{"compound": "Pu3PdCs2O12", "space_group": "R-3", "method": "r²SCAN+U", "occupation n_5p per Cs atom": 5.9, "DOS-weighted average of E − E_VBM over occupied Cs 5p states [eV]": -7.18, "occupation n_4d per Pd atom": 7.8, "DOS-weighted average of E − E_VBM over occupied Pd 4d states [eV]": -3.71, "occupation n_6d per Pu atom": 1.6, "DOS-weighted average of E − E_VBM over occupied Pu 6d states [eV]": -3.74}
{"compound": "In5PdMg", "space_group": "P4/mmm", "method": "r2SCAN", "occupation n_4d per Pd atom": 9.3, "band center ε_4d − E_F of occupied Pd states [eV]": -3.57, "occupation n_5s per In atom": 1.2, "band center ε_5s − E_F of occupied In states [eV]": -5.39, "occupation n_5p per In atom": 2.1, "band center ε_5p − E_F of occupied In states [eV]": -3.56}